Calculated properties

* adsorbate-free W(110) against model SiOCH (methylated a-SiO2, 2.8 Si-bound CH3 and 1.4 OH per square nanometre), initial uptake of bis(ethylcyclopentadienyl)ruthenium after the inhibitor acetylacetone (enol) (100 Pa; a layer with a one-molecule gap in each cell wherever it stays), precursor pressure of 10 Pa: transition-state theory on optB88-vdW//r2SCAN+rVV10 (no better than guessing on published processes) (remark: r2SCAN+rVV10 missed its lab check on sticking probabilities; first steps on ideal surfaces, not a film's selectivity; one patch of a glass that a learned potential made; the limits are for a further step that takes 1 s or no time; the slab may have a lower form; this approach missed its lab check on selectivity; uptake on SiOCH may be too high; uptake on W(110) may be too high) lower limit of log10 of the uptake rate on W(110) over that on SiOCH (150 °C) 14.4, upper limit of log10 of the uptake rate on W(110) over that on SiOCH (150 °C) 18.1